Simulation summary

Formula & Symmetry & Case & Theory & Remark & Result & experiment \\
\hline
NbMoWSe6 & #8 & - & optB88-vdW & - & mean density of states in a window of roughly ±0.4 eV centred on EF 0.403 states/eV per atom & - \\
Ni2ZnSn2Pb2 & #8 & - & MACE-MPA-0 (machine-learned potential) & - & average volume per atom 22 Å3/atom & - \\
L10 NiFe & #123 & In dopant on a Fe site, 1 in 16 & GGA-PBEsol & - & mean density of states in a window of roughly ±0.4 eV centred on EF 0.796 states/eV per atom; spin polarisation in the vicinity of the Fermi level -32.01 %; total spin moment per cell 48.03 Bohr magnetons; largest local magnetic moment (spin contribution) 2.651 Bohr magnetons & - \\
IrZnGa & #189 & - & GGA-PBEsol & - & mean density of states in a window of roughly ±0.2 eV centred on EF 0.365 states/eV per atom; G_Hill 50.63 GPa; VRH-averaged elastic modulus E 138.5 GPa; elastic stiffness coefficient c11 265.5 GPa; elastic stiffness coefficient c12 184.4 GPa; elastic stiffness coefficient c13 115.1 GPa & - \\
Pd4Au3Sn2 & C2/m & - & GGA-PBEsol & - & formation energy per atom -0.4 eV atom⁻¹ & - \\
EuCuGa3 & I4mm & (100) surface, 6.3 Å film & HISS & not the ground state & spin polarisation in the vicinity of the Fermi level -7.69 %; largest local magnetic moment (spin contribution) 6.998 Bohr magnetons & - \\
Ba2MgF6 & #164 & H dopant on a F site, 1 in 18 & GW (G0W0 from r2SCAN) & - & theoretical largest Eg near the Fermi energy 8.887 eV; theoretical E_LUMO − E_HOMO 8.887 eV & - \\
(010) Ag2SiTe3 surface & #36 & 11.4 Å film & HSE12s & - & theoretical band gap Eg 1.5 eV & - \\
Zr3Ti3GeSi2 & #157 & neutral Zr vacancy defect, 27-atom cell & SCAN & - & mean density of states in a window of roughly ±0.4 eV centred on EF 0.784 states/eV per atom & - \\
Mg2La3In4 & #12 & - & GGA-PBEsol & - & mean density of states in a window of roughly ±0.2 eV centred on EF 0.729 states/eV per atom & - \\
LuAlH4F2 & I4/mmm & - & SevenNet-0 (machine-learned potential) & - & average volume per atom 14 Å3/atom & - \\
Cs2LiTlCl6 & #225 & neutral Cl vacancy defect, 30-atom cell, from the pure elements & rMS-RPBEl & doubtful: it includes the strain energy of another functional's geometry & defect formation energy 1.1 eV & - \\
Ta7VC8 & #2 & - & r²SCAN & - & a-axis length 3.133 Å; unit-cell parameter b 5.433 Å; c 10.39 Å & - \\
BaPtAl2 & Cmcm & (001) surface, 3.7 Å film & r2SCAN+SOC & - & mean density of states in a window of roughly ±0.2 eV centred on EF 0.678 states/eV per atom & - \\
Hf2RuSi2 & #127 & neutral Si self-interstitial, 30-atom cell & GGA-PBEsol & - & mean density of states in a window of roughly ±0.4 eV centred on EF 0.409 states/eV per atom & - \\
ordered Ta0.625Nb0.375C & #123 & Hf dopant on a Ta site (site 2 of 2), 1 in 10 & r2SCAN+SOC & - & mean density of states in a window of roughly ±0.4 eV centred on EF 0.314 states/eV per atom & - \\
Ba2Nb5O9 & #123 & - & LDA & - & mean density of states in a window of roughly ±0.4 eV centred on EF 0.221 states/eV per atom & - \\
(100) Zr2Ag3 surface & #129 & 3.5 Å film & HSE & - & mean density of states in a window of roughly ±0.2 eV centred on EF 0.531 states/eV per atom & - \\
Pb4Sn2Se5Te & #156 & Sb dopant on a Pb site (site 1 of 4), 1 in 12 & HSE & doubtful: it includes the strain energy of another functional's geometry & substitution energy 1.5 eV & - \\
Ga2Al2As3Sb & #8 & - & HSE & - & theoretical largest Eg near the Fermi energy 0.820 eV; theoretical E_LUMO − E_HOMO 0.820 eV & - \\
Zr2BTe & #194 & Br dopant on a Te site, 12.5% Br & optB88-vdW & - & mean density of states in a window of roughly ±0.4 eV centred on EF 0.446 states/eV per atom & - \\
L12 Pt3Sn & - & - & r²SCAN & - & a-axis length 4.025 Å & a = 3.993 Å (ordered Cu3Au type) \\
(100) IrIn surface & #12 & 12.0 Å film & HSE & doubtful: the cells may differ in a second way, such as a distortion that only some of them made, so their differences needn't come from the stated change & mean density of states in a window of roughly ±0.2 eV centred on EF 0.400 states/eV per atom & - \\
KTlSe2 & #140 & - & GGA-PBEsol & - & average volume per atom 28 Å3/atom & - \\